Computed values

Crystal  System  Method  Remark  Result
clean α-Al$_2$O$_3$(0001)  Al atom (bonded to O and 2 C, and to 3 O of the surface) of intact adsorbed AlMe2(OiPr), adsorbate coverage of 0.73 per nm²  r2SCAN ΔSCF on r2SCAN+rVV10 geometries  not checked against measurements; at best metastable, as a reacted form is lower  Al 2p3/2 CLS (ref. Al bonded to O and 2 C in gas-phase DMAI) 0.49 eV; initial-state part of the Al 2p3/2 shift (relative to Al bonded to O and 2 C in gaseous AlMe2(OiPr)) 1.76 eV; final-state (screening) part of the Al 2p3/2 shift (relative to Al bonded to O and 2 C in gaseous AlMe2(OiPr)) -1.27 eV
pristine RuAl(110)  Al atom (bonded to 2 C and Cl, and to 2 Ru and Al of the surface) of intact adsorbed AlMe2Cl, adsorbate coverage of 1.00 per nm²  r2SCAN ΔSCF on r2SCAN+rVV10 geometries  not checked against measurements; at best metastable, as a reacted form is lower  Al 2p3/2 binding energy shift relative to Al bonded to 2 C and Cl in gas-phase AlMe2Cl, with the work function of the adsorbate-free surface added -2.77 eV; initial-state part of the Al 2p3/2 shift (relative to Al bonded to 2 C and Cl in gaseous AlMe2Cl, after adding the adsorbate-free surface's work function) 0.04 eV; final-state (screening) part of the Al 2p3/2 shift (relative to Al bonded to 2 C and Cl in gaseous AlMe2Cl, after adding the adsorbate-free surface's work function) -2.81 eV
pristine NiAl(110)  surface Al atom (bonded to 6 Ni and 4 Al, and to Zn of the adsorbate; level with the adsorbate-free surface's top heavy atom) beside reacted ZnMe2 (split into CH3Zn (on Al and Ni) and CH3 (on Al and Ni)), adsorbate coverage of 1.08 per nm²  RPBE ΔSCF on r2SCAN+rVV10 geometries  its lab check passed, but had no case like this; other products may be lower  XPS chemical shift of Al 2p3/2 from the substrate component -0.10 eV
AlN(0001) surface with three F atoms per four surface Al atoms  surface Al atom (bonded to 3 N and F; 1.9 Å below the adsorbate-free surface's top heavy atom; one of 2 alike) beside reacted SiCl4 (split into Cl3Si (on F) and Cl (on Al)), adsorbate coverage of 1.00 per nm²  PBEsol ΔSCF on r2SCAN+rVV10 geometries  its lab check passed, but had no case like this; the slab has an unscreened polarization field; the slab's own field lowers the top's lines by roughly 0.55 eV against the substrate's; other products may be lower  XPS chemical shift of Al 2p3/2 from the substrate component 0.71 eV
amorphous SiO$_2$ with 4.1 OH groups/nm²  Al atom (bonded to 3 Cl, and to O of the surface) of intact adsorbed AlCl3, adsorbate coverage of 0.69 per nm²  r2SCAN ΔSCF on r2SCAN+rVV10 geometries  not checked against measurements; one small patch, and a learned potential made the glass; the surface is metastable, as it has a lower form  Al 2p3/2 BE shift from Al with 3 bonded Cl neighbors in AlCl$_3$ vapor -1.51 eV; Al 2p3/2 XPS shift due to initial-state effects, relative to Al with 3 bonded Cl neighbors in AlCl$_3$ vapor -0.82 eV; final-state component ΔE$_{final}$ of the Al 2p3/2 shift from Al bonded to 3 Cl in AlCl$_3$ gas -0.69 eV